Simulation summary

| Compound | System | Method | Force pulling the SiF back (at 8.97 fs) [eV/Å] | Force pulling the SiF back (at 18.76 fs) [eV/Å] | Force pulling the SiF back (at 30.52 fs) [eV/Å] | Force pulling the SiF back (at 45.05 fs) [eV/Å] | Force pulling the SiF back (at 60.56 fs) [eV/Å] | Force pulling the SiF back (at 79.95 fs) [eV/Å] |
|---|---|---|---|---|---|---|---|---|
| Si(100)-(2×1), with one Cl on each dimer atom, then modified (Cl replaced by F: 6.8 per nm²) | recoil ejection of SiF from the surface, kick along the outward normal to the group SiF as a whole, which has 3 Si-Si bonds to the surface and whose Si lies 1.51 Å below the highest atom, 1.18 nm² cell at 0 K, one trajectory after a recoil of 8.553 eV | r²SCAN molecular dynamics | 3.46 | 4.63 | 2.24 | 1.12 | 1.08 | 0.97 |